Simulation summary

## intermetallic MoPt4 (I4/mmm, #139)
EAM (force field) results
volume: 15.2 Å³/atom

## iron hafnium fluoride (Fe2HfF8) (I-42m, #121), (110) surface plane, 3.5 Å thick
DFT (PBEsol) results
remark: doubtful: the cell isn't fully relaxed
surface energy: 0.64 J/m2

## Ag3Cu2Al3 (P3m1), (11-20) surface, 4.3 Å film
HSE06 hybrid DFT results
remark: doubtful
density of states within about 0.2 eV of the Fermi level: 0.312 states/eV per atom

## intermetallic Sr4MgZn3 (Pmm2, #25), Y on the Sr site (next to 2 Mg and 5 Zn), site fraction 1/16
r2SCAN meta-GGA results
substitution energy: 0.32 eV

## intermetallic Mg5Pd (P4/mmm, #123)
DFT (PBEsol) results
lowest optical phonon at the zone centre (negative if imaginary): 81.16 cm⁻¹

## hexagonal perovskite Ta4Ba5O15, Y on the Ba site (site 1 of 3), site fraction 1/5
DFT (PBEsol) results
remark: doubtful
net spin moment of the cell: 0.243 μB
largest spin moment on one atom: 0.048 μB

## W6Ni7 (R-3m)
DFT (PBEsol) results
bulk modulus: 298 GPa

## Si6GeSn5 (Cm), neutral Ge-on-Si antisite (site 3 of 6), 36-atom cell, from the pure elements
DFT (PBEsol) results
formation energy: -0.16 eV

## (11-20) Cd3MgS3Se surface (P3m1, #156), 10.4 Å thick
mTASK results
electron affinity: 2.63 eV

## bismuth indium nickel oxide (BiInNi2O6) (R3, #146)
PBEsol+DMFT results
remark: doubtful: the run may have ended in a false, metastable or unconverged electronic or spin state
largest lasting moment of a d shell in the paramagnet: 1.021 μB
largest instantaneous moment of a d shell: 1.504 μB

## indium gallium sulfide (InGaS3) (Cmc21, #36), 2D slab, 1L nanosheet
rev-vdW-DF2 results
cleavage energy: 0.27 J/m2

## ramsdellite TiO2 (Pnma), Rh substituting for Ti, 1 in 8
HSE06 hybrid DFT results
remark: doubtful
calculated widest gap near the Fermi level: 1.835 eV
measured: undoped TiO2 (anatase, I41/amd): band gap 3.2 eV